Calculated properties

compound, symmetry, system, functional, remark, highest phonon wavenumber at q = 0 (without LO–TO splitting) [cm⁻¹]
Li₅PTe, P4/mmm, -, MACE-MPA-0 (machine-learned potential), without LO-TO splitting, 438
In₂Al₂NSb₃, P4̄m2, -, GAM, without LO-TO splitting, 325
BaBi2ZrO6, R-3, at 3 GPa, PBEsol, without LO-TO splitting, 649
Ga2NP, Pmm2, -, r²SCAN, without LO-TO splitting, 635
AuCd-type NbPt, -, -, HSE06, without LO-TO splitting, 210
CsNa₂Bi, Pmmn, under 1.5 GPa pressure, PBEsol, doubtful: the result may have an error that comes from the set-up or the analysis; without LO-TO splitting, 165
ZrPt2, Immm, on the lattice of NbPt2, PBEsol, without LO-TO splitting, 215
LaAgAlSi₂, I4mm, -, PET-OMat-S (machine-learned potential), without LO-TO splitting, 326